Calculated properties

Compound  Symmetry  System  Functional  Remark  Result
gallium monophosphide  -  germanium dopant on a phosphorus site, charge -1, atom: Ga with 1 Ge at 2.37 Å and 3 P at 2.37 Å, 2.4 Å from the defect  r2SCAN ΔSCF  such values missed their lab check, which had only other elements; one k-point can split like atoms by about 0.3 eV  ΔBE(Ga 2p) vs. defect-free bulk -0.74 eV; initial-state component of the gallium 2p XPS chemical shift, referenced to the defect-free host -0.67 eV; final-state contribution to the Ga 2p core-level shift relative to the perfect crystal -0.07 eV
interstitial hydrogen near the interface between amorphous Al2O3 and the underlying amorphous SiO2  -  z = 4.3 Å into a-SiO2 (z = 0 at interface 2), nearest bonded atoms 1 O at q = +1 and 1 Si at q = -1  DFT-HSE06  one site in one model; its rebonding leaves an atom further out short of a bond; the H stays a proton, with its electrons on the stack's own atoms  net spin magnetic moment in charge state 0 1 μB; shortest bond length of the H atom, to O, charge state 0 0.962 Å; net atomic charge on the H atom from IAO population analysis, charge state 0 0.41 e; maximum Hirshfeld spin moment on a single atom (Si), charge state 0 0.60 μB
Cp adsorbed on Si-terminated MnP-type RhSi(011) (axes b < a < c) precovered with 12.6 Si per nm²  -  1.58 nm² cell  optB88-vdW//rev-vdW-DF2  the same calculation in rev-vdW-DF2 missed its lab check on clean surfaces; the search may have missed a lower arrangement of the layer  energy of formation from CH4(g) and H2(g) 5.06 eV; coverage-induced change in adsorption energy from the clean surface (positive if weaker) 0.10 eV
indium monophosphide  -  pair made of a silicon dopant on an indium site and a cadmium dopant on an indium site, charge 0, atom: Si with 4 P at 2.26 to 2.30 Å, part of the defect  PBEsol ΔSCF on r2SCAN geometries  such values missed their lab check; one k-point can split like atoms by about 0.3 eV; the frozen core may make Si's shifts 10 to 20% too large  Si 2p core-level shift with respect to Si_In in the +1 charge state -0.28 eV
Si-rich a-SiN:H with 13 at.% H (Si52N56H16 model)  -  reaction Si-Si + NH3 → Si-NH2 + H-Si of one molecule with one Si-Si bond, at one 2.6 Å bond selected for low transition-state energy, attacked Si coordinated by 2 N and 2 Si, leaving Si by 1 N and 3 Si, its other bonds at 109°, 112° and 126° to the breaking bond  transition-state theory on r2SCAN+rVV10  not checked against measurements; the glass is a bond-switching model; a higher saddle may lie on the way; no tunnelling or back reaction  log10 of the frequency factor in s⁻¹ at 25 °C, zero-point term included 15.2; base-10 logarithm of the unimolecular rate constant in s⁻¹ for reaction of the pre-reactive complex at 400 °C 5.7; log10 of the reaction rate per bond in s⁻¹ at 400 °C, in equilibrium with the gas at 1 bar 1.5; log10 of the frequency factor in s⁻¹ at 400 °C, zero-point term included 13.7; base-10 logarithm of the unimolecular rate constant in s⁻¹ for reaction of the pre-reactive complex at 900 °C 8.7; log10 of the reaction rate per bond in s⁻¹ at 900 °C, in equilibrium with the gas at 1 bar 3.1
H-terminated Ge(111) with one H per top-layer Ge atom  -  etch step (*Ge)3GeBr + H2O(g) → (*Ge)2GeBr(OH) + *GeH (H2O breaking the Ge-Ge back bond), simulation cell with a 1.25 nm² cross-section parallel to the surface  transition-state theory on ωB97M-V//r2SCAN+rVV10  r2SCAN+rVV10 missed its lab check on barriers  log10 of the rate in s⁻¹ at which a free site reacts over the barrier with the gas at 1 Torr, 25 °C -34.3; log10 of the rate in s⁻¹ at which a free site reacts over the barrier with the gas at 1 Torr, 250 °C -18.6; log10 of the rate in s⁻¹ at which a free site reacts over the barrier with the gas at 1 Torr, 600 °C -10.0; log10 of the kinetic constant in s⁻¹ for the adsorbed molecule passing over the barrier at 25 °C -28.3; log10 of the kinetic constant in s⁻¹ for the adsorbed molecule passing over the barrier at 250 °C -11.7
SiH3SiH2SiH2 adsorbed on the Si-terminated NbSi2(10-12) surface precovered with 13.7 Si atoms/nm²  -  1.53 nm² of surface per periodic cell  rev-vdW-DF2  this method missed its lab check on clean surfaces; an adsorbed state may be short-lived; the layer has a lower arrangement that the search missed  coverage-induced change in adsorption energy from the clean surface (positive if weaker) 0.80 eV
N incorporated interstitially just under the mixed Al–Rh termination of RhAl(110)  -  4 N* per cell, areal density 5.3 nm⁻², weakest-binding one moved to its minimum-energy site 2.15–4.3 Å under the surface, other N* staying adsorbed  rev-vdW-DF2  this method missed its lab check on pure metals; reference state: metastable, as a structure with two adatoms bonded lies lower  E_rel with respect to N_ads 1.90 eV
polar orthorhombic (Pca21) ZrO2 with Ti on 12.5% of the cation sites  -  on a (111) polar-phase template at 0% epitaxial strain, in its own energetically favored orientation, one Zr28Ti4O64 quasirandom configuration  DFT-r2SCAN  not checked against measurements  smallest of the three pseudocubic lattice parameters 5.018 Å; intermediate pseudo-cubic cell parameter 5.070 Å; max(apc, bpc, cpc) 5.303 Å
monoclinic ZrO2  P21/c  C on O's site next to Cl on O's site, charge 0, spin 1/2, on the O site with 4 Zr at a mean 2.21 Å and the O site with 3 Zr at a mean 2.09 Å, about C1 symmetry, nucleus: Cl with 3 Zr at 2.43 to 2.58 Å, 1 C at 2.49 Å and 3 O at 2.67 to 2.78 Å, part of the defect, 2.49 Å from the atom with the most spin  DFT-HSE06  this charge is never the stable one; the isotropic part lacks core polarization; in a test radical the isotropic part was over 25% off the all-electron value  smallest-magnitude principal component of A(³⁵Cl) 52.4 MHz; ³⁵Cl A-tensor eigenvalue with the middle absolute value 52.6 MHz; ³⁵Cl A-tensor eigenvalue with the largest absolute value 98.4 MHz
MoO(OH)Br2(ads) → MoOBr2(ads) + OH(ads) on Mo/Si-terminated t-MoSi2(110)  -  -  rev-vdW-DF2  this method puts whole depositions too far uphill  reaction energy with each species adsorbed separately 0.06 eV
amorphous oxide with a metal composition of In:Ga:Zn = 2:3:1  -  O atom (bonded to 2 In and 2 Zn; 3.25 Å from the defect) at an O vacancy (charge 0; the missing O was bonded to 2 Ga and 1 Zn; nearest metals Ga at 1.6 Å, Ga at 1.7 Å, Zn at 2.7 Å, Ga at 3.4 Å and Zn at 3.5 Å)  HSE06 on r2SCAN geometries  such values missed their lab check; a learned potential made the glass  ¹⁷O NMR quadrupolar coupling parameter C_Q -2.64 MHz
a-InZnO (In:Zn = 2:1)  -  O atom (bonded to 2 In and 2 Zn; 2.74 Å from the defect) at an O vacancy with one H 4.4 Å away (charge -1; as H on metal; the missing O was bonded to 2 In and 2 Zn; the metals nearest to the vacant site are In at 1.8 Å, In at 2.0 Å, Zn at 2.2 Å, Zn at 3.2 Å and In at 3.5 Å)  DFT-r2SCAN  not checked against measurements; a learned potential made the glass; the structure isn't a minimum in HSE06; it may ionize in a larger cell; metals trap two of the electrons, and in HSE06 such forms are almost never as stable as charge +1; without the cell's charged background, about 0.2 eV higher per unit of positive charge; with the core hole its sign may differ  initial-state O 1s core-level binding energy shift relative to the O average in the defect-free film 0.06 eV; O 1s binding energy shift in the initial-state approximation, relative to the same atom without the defect 0.14 eV
an O vacancy with added 2 H near the interface of orthorhombic HfO2(100) on amorphous SiO2  -  0.7 Å into the orthorhombic HfO2 from interface 1  HISS  one site in one model; the passivant doesn't stay bonded at the defect; its depth differs with its charge; the same calculation in HSE06 missed its lab check  ε(+4/+2) − E_VBM (orthorhombic HfO2) 3.07 eV
Si(100)-(2×1), with one OH and one H on each dimer, and every OH on the same side of the row  -  Sn atom (in Cl3Sn; bonded to 3 Cl, and to Si of the surface) of reacted SnCl4 (split into Cl3Sn (on Si) and Cl (on Si)), coverage 0.85 per nm²  r2SCAN ΔSCF on r2SCAN+rVV10 geometries  its lab check passed, but had no case like this; the surface is metastable, as it has a lower form; its calibration, in a metal, may not carry over; other products may be lower; less sure, as electrons probably drifted into a level that the hole pulls down  Sn 3d5/2 binding energy (referenced to the vacuum level of the adsorbate-free surface, calibrated to one measured line) 491.60 eV
6L WSe2 (AbA BcB AbA BcB CaC AbA)  -  anion positions in capital letters, lowest atomic plane first  r2SCAN+rVV10  not checked against measurements  ΔV (electrostatic potential averaged over atomic sites, layer 5 − layer 4, counted from the bottom) -49.2 mV; interlayer electron transfer from layer 4 up to layer 5 1.45 ×10¹² cm⁻²; ΔV (electrostatic potential averaged over atomic sites, layer 6 − layer 5, counted from the bottom) -54.7 mV; interlayer electron transfer from layer 5 up to layer 6 1.49 ×10¹² cm⁻²
single Cu adatom on TiN(111), with a full layer of O in the places of the next N, and H on one O in three  -  no reaction with the surface  RPBE  the same calculation in r2SCAN+rVV10 missed its lab check; the intact adatom is only metastable; an idealized termination  energy gain on adsorption of an isolated atom, E(slab) + E(free atom) − E(adatom/slab) 0.49 eV
amorphous oxide with a metal composition of In:Ga:Zn = 5:1:6  -  In atom (bonded to 5 O; 3.07 Å from the defect) at interstitial H (charge +1; as a hydroxyl; nearest metals In at 2.6 Å, In at 2.6 Å, Zn at 2.7 Å, Zn at 2.7 Å and In at 3.0 Å)  DFT-r2SCAN  not checked against measurements; a learned potential made the glass; without the cell's charged background, about 0.2 eV higher per unit of positive charge; with the core hole its sign may differ  initial-state In 1s core-level binding energy shift relative to the In average in the defect-free film -0.15 eV; In 1s binding energy shift in the initial-state approximation, relative to the same atom without the defect 0.21 eV
nickel monogermanide  Pnma, No. 62  isostructural with MnP, axes chosen so that b < a < c, pulled parallel to [100], only the axial stress nonzero  DFT-r2SCAN  -  interatomic distance for the most elongated Ni–Ni neighbor pair under 0% tensile strain 2.739 Å; interatomic distance for the most elongated Ni–Ni neighbor pair under 1% tensile strain 2.767 Å; interatomic distance for the most elongated Ni–Ni neighbor pair under 2.5% tensile strain 2.808 Å; interatomic distance for the most elongated Ni–Ni neighbor pair under 5% tensile strain 2.876 Å; interatomic distance for the most elongated Ni–Ni neighbor pair under 7.5% tensile strain 2.943 Å; interatomic distance for the most elongated Ni–Ni neighbor pair under 10% tensile strain 3.009 Å
hydroxylated cubic bixbyite In2O3(111) (3.4 bridging OH/nm²)  -  surface In atom (bonded to 5 O, and to O of the adsorbate; 1.7 Å below the adsorbate-free surface's top heavy atom; one of 2 alike) beside reacted acetic acid (split into C2H3O2 (on In) and H (on O)), adsorption density 0.56 nm⁻²  r2SCAN ΔSCF on r2SCAN+rVV10 geometries  its calibration, in a metal, may not carry over; other products may be lower  In 3d5/2 binding energy (referenced to the vacuum level of the adsorbate-free surface, calibrated to one measured line) 448.59 eV
Si4O5N2/Si(001) stack  -  Si atom (bonded to 1 H at 1.47 Å, 1 N at 1.71 Å and 2 Si at 2.33 to 2.35 Å; bonded to the added H; 1.2 Å into the Si from the interface) at interstitial H (charge 0; spin moment 1 μB; at the interface) in a stack  r2SCAN ΔSCF on HSE06 geometries  atoms' shifts narrowly missed their lab check; one small model of the interface; the mean of any spin-split line; atoms move off their sites; the frozen core made Si's shifts 12% too large in test molecules  ΔBE (Si 2p, same atom, with defect minus without) -0.96 eV
ordered Ga0.125Al0.875N  Cm, No. 8  sodium dopant on an aluminum site, atomically ordered alloy, substitution at the 2a Wyckoff site, 4 neighbouring N atoms, average site–N distance 1.90 Å  DD-RSH-CAM  a further charge may be stable  maximum stable charge state, q_max 1 e
gaseous LaCp2  -  name: bis(cyclopentadienyl)lanthanum  ωB97M-V//ωB97X-D3(BJ)  a ground state's spin is unsure; spin-contaminated  proportion of La 6s character in the extra electron's orbital in the optimised anion structure 49 %; proportion of La 5d character in the extra electron's orbital in the optimised anion structure 16 %; excess-electron orbital weight outside the occupied free-atom shells (relaxed anion) 30 %; rms radius of the anion orbital holding the extra electron after geometry relaxation 3.6 Å
a Ge dangling bond (backed by three Ge) near the interface of GeO2 on Ge(111)  -  1.0 Å into the Ge from interface 1, total charge 0, reaction: Ge• + H2 → Ge-H + H  r2SCAN+rVV10  one path at one site in one model; the released atom ends up bonded, not free; may include a change elsewhere in the stack; not checked against measurements  ETS relative to neutral DB + H2(g) 1.29 eV; EFS relative to neutral DB + H2(g) 0.46 eV